DFT results

B on Cu's site in amorphous Cu50Ta50, mean over sites by PBEsol on r²SCAN geometries (remark: the same calculation in r2SCAN missed its lab check; a learned potential made the glass; only 1 site gave a value; sites were chosen for an easy hop of the host's atom) -> vacancy-mechanism activation energy referenced to Cu self-diffusion, ΔE$_m$ − E$_b$ with E$_b$ positive for attraction -0.26 eV
C (Fd$\bar{3}$m), substitutional beryllium paired with substitutional oxygen ($\mathrm{Be_{C}}$–$\mathrm{O_{C}}$), charge -1, spin 1/2, about Cs symmetry, nucleus: O with 2 C at 1.45 Å and 1 Be at 1.62 Å, part of the defect, 2.07 Å from the atom with the most spin by PBEsol on HSE06 geometries -> ¹⁷O isotropic hyperfine coupling constant -186 MHz, ¹⁷O anisotropic HFCC A$_{aniso}$ (A∥ = A$_{iso}$ + 2A_aniso) -14.4 MHz, net unpaired spin inside the atomic Voronoi polyhedron 0.101 electrons
Sb in place of one Mo atom 4.6 Å below the Mo(100) surface by BEEF-vdW on rescaled rev-vdW-DF2 geometries (remark: the same calculation in rev-vdW-DF2 missed its lab check on pure metals) -> substitution energy of Sb for Mo (Sb referenced to gas-phase SbH$_3$ minus 3/2 H$_2$, Mo to solid Mo) -0.22 eV
solid Zr(C7H15N2O)4 (C7H15N2O has SMILES CCN(C)C([O-])=NC(C)C), molecular crystal, space group P21/c, 4 formula units per primitive cell, hypothetical packing copied from the Hf analogue by rev-vdW-DF2 (remark: this method missed its lab check on differences between like compounds; this functional's sublimation energies depend on the pseudopotentials) -> static sublimation energy without vibrational contributions 181.6 kJ/mol, sublimation enthalpy at 298 K from the static energy with a −2RT correction 176.7 kJ/mol, static sublimation energy without molecular relaxation 196.3 kJ/mol, negative of the intramolecular strain energy in the crystal -14.6 kJ/mol
exchange reaction Ta(CH$_3$)$_3$I$_2$(g) + Al(CH$_3$)$_3$(g) → Ta(CH$_3$)$_4$I(g) + Al(CH$_3$)$_2$I(g) by ωB97X-D3(BJ) -> Ta–I bond distance (reacting bond, first reactant) 2.67 Å, first-reactant Mayer bond order for the Ta–I bond that undergoes reaction 1.14, q$_{Hirshfeld}$(Ta) in the first reactant 0.61 e, length of the aluminum–carbon bond that reacts in the second reactant 1.96 Å, second-reactant Mayer bond order for the Al–C bond that undergoes reaction 1.05, Al Hirshfeld charge (reactant 2) 0.59 e
W (Im$\bar{3}$m), randomly placed S atoms on W sites, 12.0 per 100 lattice sites, atoms at rest, averaged over directions by PBEsol + Kubo-Greenwood (remark: spin-orbit coupling, which is left out, would probably raise it; not fully relaxed) -> electrical resistivity in the T → 0 limit 103 μΩ cm, ρ$_{res}$/c (c = defect concentration) 8.6 μΩ cm per % of sites
the reaction Al(CH3CH(CH2)CH3)* + H* → Al* + CH3CH(CH3)CH3* on Al/Ru-terminated RuAl(110) by harmonic transition-state theory on RPBE//rev-vdW-DF2 -> 200 °C forward rate constant per site at unit coverages, log10(k/s⁻¹) -7.2, 300 °C forward rate constant per site at unit coverages, log10(k/s⁻¹) -3.7, 400 °C forward rate constant per site at unit coverages, log10(k/s⁻¹) -1.2, log10 of the reverse reaction rate per site in s⁻¹ at unit coverages and 300 °C 0.7
single Nb adatom at a close-packed step of fcc Co(100) by r²SCAN+rVV10 (remark: the adatom is metastable, as it's lower once it enters or rearranges the surface) -> E$_{step}$ − E$_{terrace}$ (adatom at the lower step edge) -0.828 eV
a-InGaZnO (In:Ga:Zn = 2:3:1), O atom (bonded to 2 In and 1 Ga; 3.00 Å from the defect) at interstitial H (charge +1; as a hydroxyl; nearest metals Ga at 2.5 Å, In at 2.6 Å, In at 2.6 Å, In at 2.8 Å and Zn at 3.2 Å) by r2SCAN (remark: such values missed their lab check; a learned potential made the glass; includes a lasting rearrangement of the glass) -> ¹⁷O QCC (C_Q) 4.60 MHz, quadrupole asymmetry parameter η 0.51
amorphous In-Ga-Zn oxide (In:Ga:Zn = 1:3:6), Ga atom (bonded to 4 O at 1.77 to 1.88 Å), defect-free, quenched sample 6 by r2SCAN (remark: such values missed their lab check; a learned potential made the glass; the sign means little, as η is near 1) -> C_Q(⁷¹Ga) -16.2 MHz, quadrupole asymmetry parameter η 0.91
TiSi$_2$ (Cmcm), iron substitutional on titanium ($\mathrm{Fe_{Ti}}$) by r2SCAN (remark: not checked against measurements) -> defect formation energy of dissolved Fe, chemical potentials fixed by bulk Fe and bulk Ti 2.79 eV
the reaction Ti(N(CH3)2)2Cl2* → Ti(N(CH3)2)2Cl* + Cl* on Al-terminated γ-TiAl(110) precovered with 7.3 CH3 per nm², 1.37 nm² cell by optB88-vdW//rev-vdW-DF2 (remark: the same calculation in rev-vdW-DF2 missed its lab check on clean surfaces' barriers; the barrier may be far too high, as the path may not begin at the reactant's lowest pose; the surface itself rearranges; counts from the reactant's rearranged layer; it binds differently on the clean surface) -> ΔE$_{TS}$ relative to the clean surface (gas-phase reference for both) 2.00 eV